Calculated properties

1. wurtzite gallium(III) nitride (P6₃mc, hexagonal), Fe–H complex (Fe_Ga–Hᵢ), q = +1, C3v: RPBE at r²SCAN's lattice bond length r(H–N) in the defect centre 1.022 Å